Compound; Space group; Case; Method; Remark; Result
Mg5In4Al(110); P4/mmm, No. 123; 6.8 Å film; DFT (PBEsol); -; surface energy 0.7 J/m²
PbFCl-type BaFI(100); -; 11.5 Å film; PBEsol+D3; -; electron affinity 0.8 eV
Co2MoSi3; R3m, No. 160; substitutional germanium on the silicon site (site 1 of 3), 1 in 12; PBEsol+U; -; "computed widest gap near the Fermi level 0.218 eV; computed gap between filled and empty levels 0.218 eV"
HfTiV8Si6; C2, No. 5; neutral missing vanadium atom, 32-atom cell, from the pure elements; hybrid DFT (HSE06); doubtful: it includes the strain energy of another functional's geometry; defect formation energy 2.9 eV
NbAuAl(11-20); P-6m2, No. 187; 6.6 Å film; hybrid DFT (HSE06); -; computed band gap 0.0 eV
MgTe; F-43m, No. 216; substitutional silicon on the tellurium site, 1 in 16; WC; -; "net spin moment of the cell 2 μB; largest spin moment on one atom 1.048 μB"
Zr4AuAg(110); P4/mmm, No. 123; 9.2 Å film; DFT (PBEsol); -; surface energy 1.9 J/m²
Ti2MoFe; P4/mmm, No. 123; -; HISS; -; "density of states within about 0.2 eV of the Fermi level 0.667 states/eV per atom; mean Fermi velocity 5.596 10⁵ m/s"
Sn3Si5; P3m1, No. 156; neutral missing tin atom (next to 1 Si and 3 Sn), 32-atom cell, Sn-rich; LAK; doubtful: it includes the strain energy of another functional's geometry; defect formation energy -0.4 eV
K2Sn3Te5(100); C2/m, No. 12; 20.4 Å film; BEEF-vdW; doubtful: it includes the strain energy of another functional's geometry; surface energy 0.2 J/m²
HfZr6N7; C2/m, No. 12; neutral hafnium on the zirconium site (site 3 of 3), 28-atom cell; r²SCAN+D3(BJ); -; density of states within about 0.4 eV of the Fermi level 0.301 states/eV per atom
δ′-Ti2N; -; substitutional arsenic on the titanium site, 1 in 20; r²SCAN+D3(BJ)-ATM; -; density of states within about 0.4 eV of the Fermi level 0.499 states/eV per atom
Co2Ni; I4/mmm; -; DFT (r2SCAN); -; computed band gap 0.0 eV
GdTe3; Cmcm, No. 63; -; r²SCAN+D3(BJ); -; net moment 1.7 μB per atom
Yb5Cu2Cd; Fmmm, No. 69; substitutional tantalum on the ytterbium site (3-fold site), 1 in 20; DFT (PBEsol); doubtful; substitution energy 2.5 eV
WIr3(001); Pmmn, No. 59; 9.6 Å film; DFT (PBEsol); -; surface energy 3.2 J/m²
AgGaSTe(010); Cc, No. 9; 8.4 Å film; DFT (PBEsol); -; electron affinity 4.0 eV
LiBrF4; I-4, No. 82; -; hybrid DFT (HSE06); -; energy of formation -1.6 eV per atom
YFe2GeP(100); I4mm, No. 107; 7.7 Å film; DFT (PBEsol); -; "mean distance to the nearest neighbour 2.348 Å; distance between the film's outermost nuclei 6.338 Å; shortest distance between two atoms 2.157 Å"
TaWSSe3; P-3m1, No. 164; -; DFT (r2SCAN); -; density of states within about 0.4 eV of the Fermi level 0.321 states/eV per atom
MnNiS4; C2/m, No. 12; -; vdW-DF-cx; -; net moment 0.4 μB per atom
TaPd2Zn(110); P4/mmm, No. 123; 8.0 Å film; mBEEF; -; density of states within about 0.2 eV of the Fermi level 0.653 states/eV per atom
TiRu3Al2; P4/mmm; neutral Al-on-Ru antisite (next to 8 Al), 24-atom cell, from the pure elements; DFT (r2SCAN); -; defect formation energy 0.1 eV
Rb2CdZn2O4; C2/m, No. 12; neutral hydrogen interstitial defect, 36-atom cell, from the pure elements; DFT (PBEsol); -; defect formation energy 0.5 eV